{"compound": "Ca₂PdCuAl₄(010) surface", "space_group": "Amm2", "system": "8.3 Å thin film", "method": "vdW-DF2", "N(E) within ~0.2 eV of E_F [states/eV per atom]": 0.566}
{"compound": "CoSn₄(110) surface", "space_group": "I4₁/acd", "system": "8.7 Å thin film", "method": "HSE12", "N(E) within ~0.2 eV of E_F [states/eV per atom]": 0.236}
{"compound": "CaMg₂Ir(100) surface", "space_group": "Cmcm", "system": "10.6 Å thin film", "method": "v2-sregTM", "remark": "doubtful", "N(E) within ~0.2 eV of E_F [states/eV per atom]": 0.508}
{"compound": "La₃Pd", "system": "(100)-oriented slab, ~7 Å thick", "method": "LDA", "N(E) within ~0.2 eV of E_F [states/eV per atom]": 1.273}
{"compound": "ordered Sc₂S₀.₅Te₂.₅", "space_group": "C2/m", "method": "r2SCAN+SOC", "N(E) within ~0.2 eV of E_F [states/eV per atom]": 0.167}
{"compound": "PdIn", "system": "(001)-oriented slab, ~10 Å thick", "method": "GAM", "N(E) within ~0.2 eV of E_F [states/eV per atom]": 0.345}
{"compound": "TiTaNbIr(110) surface", "space_group": "F4̄3m", "system": "8.9 Å thin film", "method": "PBEsol", "N(E) within ~0.2 eV of E_F [states/eV per atom]": 1.105}
{"compound": "L12 Fe3Ga", "space_group": "Pm-3m", "system": "(311) surface, 6.5 Å film", "method": "PBEsol", "N(E) within ~0.2 eV of E_F [states/eV per atom]": 0.887, "near-E_F spin polarization [%]": -33.13, "largest on-site spin moment [Bohr magnetons]": 2.704}